Simulation summary

4H-SiC, Tc substituting for Si, at the h site of Si, total magnetic moment 1 μ_B for q = 0 and 0 μ_B for q = -1 by r²SCAN + one-dimensional multiphonon theory with HSE06 coupling (remark: other routes probably dominate; such values missed their lab check badly, and real capture can be far faster) -> direct multiphonon-emission cross section for conduction-band electron capture at 300 K, q = 0 1.3e-17 cm²
monoclinic HfO2 [P21/c, No. 14], vanadium substituting for Hf, μ_tot(q = +1) = 0 μB, μ_tot(q = 0) = 1 μB by HSE06 + one-dimensional multiphonon theory (remark: the host also self-traps holes; depends on where the coupling is taken; such values missed their lab check badly, and real capture can be far faster) -> direct non-radiative multiphonon capture cross-section for holes at 300 K, defect initially in charge state 0 3.4e-16 cm², direct non-radiative multiphonon capture cross-section for holes at 150 K, defect initially in charge state 0 2.7e-16 cm², direct non-radiative multiphonon capture cross-section for holes at 450 K, defect initially in charge state 0 4.7e-16 cm², direct multiphonon hole capture coefficient at 300 K for the defect in charge state 0 2.2e-09 cm³/s, apparent activation energy Eσ for hole capture at charge 0, from the cross-section near 300 K 0.02 eV
α-quartz SiO2 [P3221, No. 154], complex of Mg substituting for Si and interstitial H, N↑ − N↓ equivalent to 0 μB at q = +1 and 1 μB at q = 0, higher-lying local minimum at q = +1 by DD-r²SCAN + one-dimensional multiphonon theory with HSE06 coupling (remark: it has rearranged away from the named sites; a lower electronic state was found; one vibration describes it poorly; from an extrapolated curve; other routes probably dominate; such values missed their lab check badly, and real capture can be far faster) -> direct multiphonon-emission cross section for conduction-band electron capture at 300 K, q = +1 2.8e-17 cm²
monoclinic InGaZnO4 [P2/m, No. 10], N substituting for O, cation-ordered structure, O site coordinated by 3 In + 1 Zn (mean distance 2.12 Å), total magnetic moment 0 μB for q = +5 and 1 μB for q = +4 by HISS + one-dimensional multiphonon theory with HSE06 coupling (remark: it has rearranged away from the named sites; an unsure charge correction; from an extrapolated curve; other routes probably dominate; depends on where the coupling is taken; such values missed their lab check badly, and real capture can be far faster) -> direct multiphonon-emission cross section for conduction-band electron capture at 300 K, q = +5 2.9e-19 cm²
ZB InP, P monovacancy, μ_tot(q = 0) = 1 μB, μ_tot(q = -1) = 0 μB by r²SCAN + one-dimensional multiphonon theory with HSE06 coupling (remark: one charge is never the lowest (negative U); from an extrapolated curve; other routes probably dominate; such values missed their lab check badly, and real capture can be far faster) -> direct non-radiative multiphonon capture cross-section for holes at 300 K, defect initially in charge state -1 2.8e-16 cm²
wurtzite GaN, complex of Mn substituting for Ga and a Ga monovacancy, μ_tot(q = -2) = 3 μB, μ_tot(q = -3) = 4 μB by HSE06 + one-dimensional multiphonon theory (remark: from an extrapolated curve; other routes probably dominate; such values missed their lab check badly, and real capture can be far faster) -> direct non-radiative multiphonon capture cross-section for holes at 300 K, defect initially in charge state -3 1e-23 cm², direct non-radiative multiphonon capture cross-section for holes at 150 K, defect initially in charge state -3 2.4e-24 cm², direct non-radiative multiphonon capture cross-section for holes at 450 K, defect initially in charge state -3 9.8e-23 cm², direct multiphonon hole capture coefficient at 300 K for the defect in charge state -3 1e-16 cm³/s, apparent activation energy Eσ for hole capture at charge -3, from the cross-section near 300 K 0.11 eV
Si-I, interstitial Mn, μ_tot(q = +2) = 5 μB, μ_tot(q = +1) = 4 μB by HISS + one-dimensional multiphonon theory with HSE06 coupling (remark: the carrier changes its orbital on the way; other routes probably dominate; such values missed their lab check badly, and real capture can be far faster) -> direct non-radiative multiphonon capture cross-section for holes at 300 K, defect initially in charge state +1 6.9e-22 cm²
α-Al2O3 [R-3c], interstitial Ir, net spin 1 μB at charge +2 and 0 μB at charge +1 by r²SCAN + one-dimensional multiphonon theory with HSE06 coupling (remark: such values missed their lab check badly, and real capture can be far faster) -> direct non-radiative multiphonon capture cross-section for holes at 300 K, defect initially in charge state +1 2.2e-23 cm²
bixbyite In2O3 [Ia-3], P on O's site, net spin 1 μB at charge +2 and 0 μB at charge +1 by HSE06 + one-dimensional multiphonon theory (remark: it has rearranged away from the named sites; one charge is never the lowest (negative U); the host also self-traps holes; the repulsion is overstated; such values missed their lab check badly, and real capture can be far faster) -> direct non-radiative multiphonon capture cross-section for holes at 300 K, defect initially in charge state +1 9.9e-24 cm², direct non-radiative multiphonon capture cross-section for holes at 450 K, defect initially in charge state +1 1.6e-22 cm², direct multiphonon hole capture coefficient at 300 K for the defect in charge state +1 5.1e-17 cm³/s, apparent activation energy Eσ for hole capture at charge +1, from the cross-section near 300 K 0.18 eV
wurtzite ZnO [P63mc, No. 186], Ag substituting for Zn, μ_tot(q = 0) = 1 μB, μ_tot(q = -1) = 0 μB by HSE06 + one-dimensional multiphonon theory (remark: from an extrapolated curve; near or past the s-wave limit, so it only shows fast capture; depends on where the coupling is taken; such values missed their lab check badly, and real capture can be far faster) -> direct non-radiative multiphonon capture cross-section for holes at 300 K, defect initially in charge state -1 5.7e-14 cm², direct non-radiative multiphonon capture cross-section for holes at 150 K, defect initially in charge state -1 6.6e-14 cm², direct non-radiative multiphonon capture cross-section for holes at 450 K, defect initially in charge state -1 6e-14 cm², direct multiphonon hole capture coefficient at 300 K for the defect in charge state -1 5.1e-07 cm³/s, apparent activation energy Eσ for hole capture at charge -1, from the cross-section near 300 K 0.00 eV
zinc blende GaP [F-43m, No. 216], Tc substituting for Ga, μ_tot(q = +1) = 1 μB, μ_tot(q = 0) = 0 μB by HISS + one-dimensional multiphonon theory with HSE06 coupling (remark: other routes probably dominate; such values missed their lab check badly, and real capture can be far faster) -> direct non-radiative multiphonon capture cross-section for holes at 300 K, defect initially in charge state 0 2.4e-19 cm²
beta-Si3N4, S substituting for N, at the N site with 3 Si neighbors (average distance 1.74 Å), spin moment 1 μB in the -2 charge state and 0 μB in the -3 charge state, with the -2 charge state in a metastable structure by r²SCAN + one-dimensional multiphonon theory with HSE06 coupling (remark: it has rearranged away from the named sites; one charge is never the lowest (negative U); a lower electronic state was found; the repulsion is overstated; depends on where the coupling is taken; such values missed their lab check badly, and real capture can be far faster) -> direct multiphonon-emission cross section for conduction-band electron capture at 300 K, q = -2 1.5e-18 cm²